Simulation summary

r2SCAN+rVV10 predicts that Cs2Mg2Mo3O12 [P213] has a volume of 16.5 Å³ per atom.
VASP (PBEsol with hybrid band edges) predicts that (Be, N)-codoped BAs (10^19 and 10^15.37 cm⁻³, respectively) grown at 900 °C with anion share 0.5 under a hydrogen partial pressure of 10^−1 bar and post-annealed at 600 °C has a log10 of the holes per cm³ of 19.00, an acceptor level of 0.0474 eV and a supersaturation of 1.40 eV.
Our DFT code (PBEsol) predicts that Si: silicon with 2 B added and 1 Si removed, structure 6dfed3 has an energy from the start of 0.29 eV.
VASP (PBEsol with hybrid band edges) gives BP with 10^19.6 beryllium dopant atoms per cubic centimetre, synthesized at 1100 °C with the anion share set to 0.5 a log10 of the holes per cm³ of 19.59, an acceptor level of 0.0792 eV, a log10 of the solubility per cm³ of 18.90 and a supersaturation of 0.394 eV.
r2SCAN+rVV10 predicts that B2 rubidium chloride has a density of 3.42 g/cm³, an energy above competing phases of -357 meV/atom and a cohesive energy of 3.35 eV/atom. Measurements on RbCl (Fm-3m) find a cohesive energy of 152.4 kcal/mol. Measurements on RbCl (cubic, Fm-3m) find a density of 2.76 g/cm³ (298 K).
the study of a defect (r2SCAN+rVV10, against HSE06's band edges) gives an interstitial hydrogen atom in lutetium sesquitelluride [Fddd] a defect's formation energy in mid-gap, under the growth that favours it of 1.68 eV.
r2SCAN meta-GGA predicts that the (111) surface of LiPt2Al [Fm-3m] has a work function of 3.46 eV.
r2SCAN meta-GGA predicts that Pb3ZnSnGe4O14 [P1] has a formation energy of -1.69 eV per atom.